DFT results

With r2SCAN+rVV10, we obtain for RuSi(110)/Ca$_3$AsN(100) a work of separation of 2.43 J/m², a shortest distance across of 1.73 Å and an interface dipole of 3.57 eV. With r2SCAN+rVV10, we obtain for Fm-3m Al(100) on Pm-3m BaSnO3(100) (remark: this method failed a lab check: work of separation) a work of separation of 2.24 J/m². Calculations on SnS$_2$(0001)/Ag$_2$SiS$_3$(10$\bar{1}$) with r2SCAN+rVV10 yield a work of separation of 0.230 J/m², a shortest distance across of 2.55 Å and an interface dipole of -0.132 eV. Calculations on Fm-3m Ag(111) on Pca21 HfO2(210) with r2SCAN+rVV10 (remark: this method failed a lab check: work of separation) yield a work of separation of 0.891 J/m². Calculations on Pt(100)/CaTiO$_3$(010) with r2SCAN+rVV10 (remark: this method failed a lab check: work of separation) yield a work of separation of 1.70 J/m². With r2SCAN+rVV10, we obtain for Zr$_3$AlN(010)/RuSi(110) (remark: this method failed a lab check: work of separation) a work of separation of 4.42 J/m². With r2SCAN+rVV10, we obtain for a film of La(001) on SrF$_2$(111) (fluorite structure) (remark: this method failed a lab check: a work of adhesion's change between two substrates) a work of separation of 0.710 J/m², a work of adhesion (at most twice the metal's surface energy) of 0.713 J/m² and a contact angle of 98.7 degrees. With r2SCAN+rVV10, we obtain for TiO$_2$(101) (I4$_1$/amd)/K$_2$S$_3$(100) a work of separation of 0.619 J/m², a shortest distance across of 2.45 Å and an interface dipole of -0.120 eV. Calculations on Ir(111)/tetragonal GeO$_2$(100) with r2SCAN+rVV10 (remark: this method failed a lab check: work of separation) yield a work of separation of 1.23 J/m². Calculations on hexagonal GaN(10$\bar{1}$0)/BeS(110) with r2SCAN+rVV10 yield a work of separation of 0.854 J/m², a shortest distance across of 1.61 Å and an interface dipole of -1.16 eV. With r2SCAN+rVV10, we obtain for AlSb(110)/SnO$_2$(110) a work of separation of 1.27 J/m², a shortest distance across of 1.78 Å and an interface dipole of -1.47 eV. With r2SCAN+rVV10, we obtain for SrO(100)/KMnF$_3$(100) a work of separation of 1.00 J/m², a shortest distance across of 2.12 Å and an interface dipole of -1.41 eV. With r2SCAN+rVV10, we obtain for InSb(100)/TeO$_2$(101) a work of separation of 0.673 J/m², a shortest distance across of 2.12 Å and an interface dipole of -0.252 eV. Calculations on CdBr$_2$(0001) [4H polytype]/BeTe(111)B with r2SCAN+rVV10 yield a work of separation of 0.319 J/m², a shortest distance across of 2.31 Å and an interface dipole of -1.39 eV. Calculations on P63/mmc NbSe2(0001) on P213 CoSi(111) with r2SCAN+rVV10 yield a work of separation of 2.16 J/m², a shortest distance across of 2.31 Å and a contact potential of 0.938 eV. Calculations on RuO$_2$(100)/Ca$_3$WO$_6$(010) with r2SCAN+rVV10 (remark: this method failed a lab check: work of separation) yield a work of separation of 2.31 J/m². Calculations on RuO$_2$(100)/WB$_2$(0001), coincidence cell 3 with r2SCAN+rVV10 yield a work of separation of 5.00 J/m², a shortest distance across of 1.99 Å and a contact potential of 0.897 eV. Calculations on Au(100)/NiO(100) with r2SCAN+rVV10 (remark: this method failed a lab check: work of separation) yield a work of separation of 1.28 J/m². Calculations on P63/mmc MoSe2(0001) on I4/mcm TlInSe2(110) with r2SCAN+rVV10 yield a work of separation of 0.260 J/m², a shortest distance across of 3.54 Å and an interface dipole of 0.162 eV. Calculations on TaAs(101)/hexagonal GaN(10$\bar{1}$0), coincidence cell 2 with r2SCAN+rVV10 (remark: this method failed a lab check: work of separation) yield a work of separation of 1.79 J/m². With r2SCAN+rVV10, we obtain for NaCl(110)/InN(11$\bar{2}$0), coincidence cell 2 a work of separation of 0.750 J/m², a shortest distance across of 2.25 Å and an interface dipole of -1.31 eV. Calculations on Au(111)/Mg$_3$P$_2$O$_8$(011) with r2SCAN+rVV10 (remark: this method failed a lab check: work of separation) yield a work of separation of 0.382 J/m². Calculations on Li$_2$S(110)/SiSe$_2$(010) with r2SCAN+rVV10 yield a work of separation of 0.200 J/m², a shortest distance across of 3.01 Å and an interface dipole of 0.175 eV. With r2SCAN+rVV10, we obtain for CaMg$_2$Sb$_2$(10$\bar{1}$1)/CaMg$_2$Bi$_2$(10$\bar{1}$1) a work of separation of 1.08 J/m², a shortest distance across of 2.83 Å and an interface dipole of -0.129 eV.